First-principles data

Hg3S2Te [C2], Br substituting for S, 1 in 8 / PBE+D3(BJ) / ΔE_sub 0.21 eV
CaSb2 [P21/m], (010) surface, 8.6 Å film / r2SCAN (remark: doubtful) / DOS within ~0.2 eV of E_F 0.449 states/eV per atom
In2CS(11-20) slab [P3m1, no. 156], 3.8 Å slab / rSCAN (remark: doubtful: it includes the strain energy of another functional's geometry) / surface energy 0.72 J m⁻²
niobium germanide NbGe2 [I4/mmm, no. 139], (0 0 1) surface plane, 8.5 Å slab / PBE / computed E_g 0.00 eV; vs measured: bulk NbGe2 (phase not stated): band gap 0 eV (metallic, no gap)
TiGeSi [Imm2, no. 44] / PBE / formation energy -0.30 eV/atom
Be2TeSe [Cm, no. 8] / PET-OMat-S (machine-learned potential) / formation energy -0.57 eV/atom
lithium silver phosphide Li2AgP [P63/mmc, no. 194] / PBEsol (remark: without LO-TO splitting) / highest phonon wavenumber at q = 0 (without LO–TO splitting) 446 1/cm
NbWSSe3 [P3m1, no. 156], As at the S position, 1 out of 4 / PBE+D3(BJ) / ΔE_sub 1.86 eV
KCaCO3F [P-6m2], (11-20) surface, 5.2 Å film / vdW-DF-cx / surface energy 0.62 J m⁻²
Cd6Se3Te2S [Cm, no. 8] / PET-OMAD-S (machine-learned potential) / cell volume per atom 29.4 Å³/atom
NbMoS2Se2 [P3m1, no. 156], As at the Se position (next to 3 Mo), 1 out of 8 / rev-vdW-DF2 (remark: doubtful: it includes the strain energy of another functional's geometry) / ΔE_sub 1.40 eV
1T-HfSe2 [P-3m1], sheet, 3 layers / HSE06@PBE / E_vac − E_CBM 4.73 eV
W [Im-3m], (110) surface, 4.5 Å film / PBE / average nearest-neighbour interatomic distance 2.611 Å / vertical distance between the film's topmost and bottommost nuclei 2.070 Å / shortest interatomic distance 2.611 Å
AlBN2 [P3m1, no. 156] / PBEsol (remark: doubtful: it includes the strain energy of another functional's geometry) / formation energy -1.07 eV/atom
K4BePAs [R3m], (11-20) surface, 14.2 Å film / RPBE+D3 / ionization potential 2.63 eV
NbWS2Se2 [P3m1, no. 156] / rev-vdW-DF2 / a 3.309 Å / lattice constant c 12.57 Å
scandium indium nitride Sc5InN6 [C2/m, no. 12] / PBE / average electron effective mass 0.31 m_0
palladium platinum germanide Pd2Pt4Ge3 [Amm2, no. 38], (0 1 0) surface plane, 17.4 Å slab / PBE / DOS within ~0.2 eV of E_F 0.269 states/eV per atom
magnesium zinc oxide Mg4ZnO5, (100) slab, ~13 Å thick ({211} of the parent cubic lattice), outermost Mg replaced by Sn / PBEsol / average nearest-neighbour interatomic distance 2.034 Å / separation of the outermost nuclei along the surface normal 12.52 Å / nearest-neighbor distance between a substituted site and the rest of the film 2.105 Å
HfMoN2 [P-6m2], (11-20) surface, 6.0 Å film / PBE / work function Φ 3.86 eV
cesium niobium tungsten oxide CsNbWO6 [Imma, no. 74] / PET-MAD-S 1.6+D3(BJ) (machine-learned potential) / cell volume per atom 15.5 Å³/atom
IrCo3GeSi3 [R3, no. 146] / PBE / a 6.453 Å / lattice constant c 8.007 Å
LuOBiS2 [P4/nmm], sheet, 2 layers / PBE+D4 / hole conductivity effective mass (directional harmonic mean) 0.088 m_0
CdSnSb2 [R3m] / PBEsol / a 4.622 Å / lattice constant c 22.27 Å / volumetric mass density 5.739 g/cm^3 / average nearest-neighbour interatomic distance 2.782 Å / shortest interatomic distance 2.731 Å